Relaxed structures from a DFT study of TiCp2Me2 adsorbed on α-cristobalite SiO2(101) with 4.9 single silanols per nm²

They can include metastable forms and reference structures, such as a clean host or a free molecule. Learned potentials proposed many of the starting structures, and made any amorphous part.

A slab (C12H32O64Si32Ti), relaxed in r2SCAN+rVV10 with the first 40 atoms held:
141
Lattice="12.8567 0 0 -2.0524 12.6918 0 0 0 29" pbc="T T F"
H 7.08 2.814 5
H 3.353 5.987 5
H -0.375 9.16 5
H 8.755 12.333 5
H 1.73 0.184 5.474
H 10.859 3.357 5.474
H 7.132 6.53 5.474
H 3.405 9.703 5.474
O 5.86 1.102 6.332
O 2.133 4.275 6.332
O 11.262 7.448 6.332
O 7.535 10.621 6.332
Si 6.589 2.542 6.355
Si 2.862 5.715 6.355
Si -0.866 8.888 6.355
Si 8.264 12.061 6.355
Si 2.254 0.294 6.843
O 9.267 0.518 6.773
Si 11.383 3.467 6.843
O 5.539 3.691 6.773
Si 7.656 6.64 6.843
O 1.812 6.864 6.773
Si 3.929 9.813 6.843
O 10.941 10.037 6.773
O 0 2.816 6.898
O 9.129 5.989 6.898
O 5.402 9.162 6.898
O 1.675 12.335 6.898
Si 5.232 0.017 7.345
O 2.383 1.84 7.29
Si 1.505 3.19 7.345
O 11.512 5.013 7.29
Si 10.634 6.363 7.345
O 7.785 8.186 7.29
Si 6.907 9.536 7.345
O 4.058 11.358 7.29
O 7.806 2.577 7.414
O 4.078 5.75 7.414
O 0.351 8.923 7.414
O 9.48 12.096 7.414
Si 5.377 4.891 7.85
Si 1.653 8.069 7.847
Si 9.104 1.718 7.853
O 10.407 2.672 7.865
O 6.679 5.848 7.865
O 2.954 9.024 7.862
Si 10.78 11.236 7.853
O -0.776 12.193 7.863
O 5.27 0.667 8.816
O 1.495 3.814 8.839
O 10.657 6.988 8.831
O 6.922 10.176 8.826
O 8.895 1.143 9.347
O 5.177 4.31 9.345
O 1.481 7.502 9.346
O 10.593 10.646 9.345
Si 4.58 0.415 10.244
O 9.18 5.326 10.239
O 1.729 11.699 10.2
O 0.05 2.187 10.311
Si 0.846 3.597 10.302
Si 9.979 6.736 10.271
O 5.489 8.506 10.251
Si 6.263 9.93 10.273
O 3.562 1.624 10.565
O 8.965 7.953 10.595
O 5.238 11.128 10.62
O -0.133 4.825 10.667
Si 9.38 1.337 10.881
Si 5.662 4.507 10.876
Si 1.949 7.74 10.876
Si 11.067 10.862 10.881
O 10.841 0.699 11.098
O 7.13 3.892 11.112
O 3.41 7.108 11.148
O -0.312 10.262 11.13
O 2.091 9.307 11.243
O -1.678 12.43 11.238
O 9.51 2.901 11.265
O 5.771 6.071 11.265
O 5.726 0.425 11.383
Si 12.374 1.1 11.398
O 2.03 3.592 11.411
Si 8.674 4.276 11.373
O 11.116 6.74 11.416
Si 4.963 7.465 11.381
O 7.428 9.949 11.396
Si 1.23 10.667 11.353
Si 3.348 2.718 11.737
Si 8.746 9.076 11.743
O 8.322 0.565 11.834
O 4.612 3.728 11.832
Si -0.369 5.969 11.8
O 0.867 7.009 11.814
O 10.022 10.066 11.829
Si 4.998 12.265 11.753
O 8.87 4.963 12.836
O 1.457 11.38 12.805
O 12.5 1.69 12.9
O 5.192 8.117 12.856
H 3.287 1.021 13.198
H 0.527 1.876 13.234
O 3.073 1.962 13.154
H 3.285 5.457 13.234
H 6.104 8.112 13.179
O 8.388 8.354 13.16
H 2.36 11.336 13.151
O 4.62 11.577 13.179
H 9.71 4.802 13.281
O -0.633 5.345 13.266
H 8.799 7.501 13.339
H 5.099 10.791 13.456
H 5.63 5.39 13.827
H 0.117 5.188 13.857
C 2.694 5.657 14.112
H 2.676 7.874 14.199
C 2.355 6.93 14.611
H 4.561 3.177 14.902
H 2.204 3.612 14.861
C 5.617 5.136 14.875
C 2.112 4.682 14.966
C 5.057 3.966 15.445
H 4.663 8.389 15.676
C 1.564 6.751 15.765
H 6.66 6.863 15.812
C 6.171 5.907 15.918
C 1.409 5.368 15.985
Ti 3.783 5.834 16.217
H 1.187 7.536 16.401
C 4.271 7.904 16.576
C 5.253 4.029 16.839
H 0.878 4.912 16.805
H 3.376 8.445 16.889
C 5.94 5.228 17.13
H 5.025 7.979 17.362
H 4.913 3.305 17.563
H 6.2 5.586 18.114
C 3.136 5.512 18.247
H 2.776 4.495 18.426
H 2.324 6.204 18.483
H 3.966 5.697 18.931

A slab (C12H32O64Si32Ti), relaxed in r2SCAN+rVV10 with the first 40 atoms held:
141
Lattice="12.8567 0 0 -2.0524 12.6918 0 0 0 29" pbc="T T F"
H 7.08 2.814 5
H 3.353 5.987 5
H -0.375 9.16 5
H 8.755 12.333 5
H 1.73 0.184 5.474
H 10.859 3.357 5.474
H 7.132 6.53 5.474
H 3.405 9.703 5.474
O 5.86 1.102 6.332
O 2.133 4.275 6.332
O 11.262 7.448 6.332
O 7.535 10.621 6.332
Si 6.589 2.542 6.355
Si 2.862 5.715 6.355
Si -0.866 8.888 6.355
Si 8.264 12.061 6.355
Si 2.254 0.294 6.843
O 9.267 0.518 6.773
Si 11.383 3.467 6.843
O 5.539 3.691 6.773
Si 7.656 6.64 6.843
O 1.812 6.864 6.773
Si 3.929 9.813 6.843
O 10.941 10.037 6.773
O 0 2.816 6.898
O 9.129 5.989 6.898
O 5.402 9.162 6.898
O 1.675 12.335 6.898
Si 5.232 0.017 7.345
O 2.383 1.84 7.29
Si 1.505 3.19 7.345
O 11.512 5.013 7.29
Si 10.634 6.363 7.345
O 7.785 8.186 7.29
Si 6.907 9.536 7.345
O 4.058 11.358 7.29
O 7.806 2.577 7.414
O 4.078 5.75 7.414
O 0.351 8.923 7.414
O 9.48 12.096 7.414
Si 5.377 4.892 7.849
Si 1.654 8.069 7.845
Si 9.103 1.718 7.853
O 10.408 2.672 7.865
O 6.679 5.847 7.865
O 2.954 9.024 7.862
Si 10.779 11.236 7.853
O -0.776 12.193 7.863
O 5.268 0.668 8.817
O 1.497 3.812 8.84
O 10.661 6.986 8.833
O 6.93 10.182 8.823
O 8.89 1.143 9.347
O 5.174 4.309 9.343
O 1.481 7.5 9.343
O 10.594 10.648 9.347
Si 4.586 0.414 10.248
O 9.196 5.316 10.239
O 5.503 8.499 10.233
O 1.733 11.699 10.203
O 0.065 2.18 10.317
Si 0.856 3.593 10.306
Si 9.99 6.728 10.274
Si 6.272 9.926 10.268
O 3.57 1.622 10.581
O 8.972 7.941 10.601
O 5.241 11.117 10.62
O -0.128 4.817 10.673
Si 9.383 1.329 10.879
Si 5.669 4.506 10.87
Si 1.958 7.739 10.87
Si 11.072 10.857 10.882
O 10.847 0.691 11.079
O 7.137 3.886 11.093
O 3.421 7.108 11.131
O -0.306 10.256 11.125
O 2.099 9.305 11.239
O -1.674 12.423 11.248
O 9.513 2.89 11.273
O 5.784 6.07 11.258
O 5.737 0.42 11.383
Si 12.376 1.093 11.397
O 2.041 3.594 11.413
Si 8.679 4.267 11.369
O 11.127 6.732 11.42
Si 4.974 7.463 11.366
O 7.435 9.942 11.391
Si 1.234 10.663 11.352
Si 3.359 2.723 11.747
Si 8.752 9.069 11.744
O 8.332 0.55 11.834
O 4.623 3.733 11.835
Si -0.355 5.965 11.803
O 0.88 7.005 11.811
O 10.029 10.057 11.829
Si 5.004 12.254 11.753
O 8.861 4.957 12.832
O 5.203 8.124 12.838
O 1.458 11.371 12.807
O 12.478 1.683 12.901
H 3.295 1.039 13.222
H 0.496 1.885 13.249
O 3.091 1.982 13.173
H 3.344 5.489 13.213
H 6.113 8.107 13.168
O 8.388 8.35 13.162
H 2.361 11.332 13.152
O 4.625 11.564 13.178
H 9.683 4.772 13.301
O -0.599 5.346 13.276
H 8.798 7.496 13.342
H 5.088 10.762 13.439
H 5.682 5.41 13.777
H 0.157 5.232 13.868
C 2.762 5.712 14.092
H 2.747 7.93 14.127
C 2.428 6.996 14.564
C 5.687 5.2 14.833
H 2.278 3.685 14.891
H 4.641 3.239 14.957
C 2.188 4.757 14.974
C 5.142 4.052 15.46
H 4.738 8.493 15.58
C 1.648 6.845 15.729
H 6.736 6.968 15.682
C 6.255 6.015 15.834
C 1.495 5.467 15.983
Ti 3.871 5.942 16.181
H 1.277 7.645 16.35
C 4.358 8.021 16.492
C 5.364 4.171 16.847
H 0.971 5.031 16.819
H 3.465 8.565 16.807
C 6.049 5.384 17.077
H 5.121 8.112 17.268
H 5.041 3.476 17.605
H 6.324 5.783 18.041
C 3.245 5.661 18.224
H 2.879 4.65 18.425
H 2.439 6.363 18.453
H 4.081 5.854 18.897
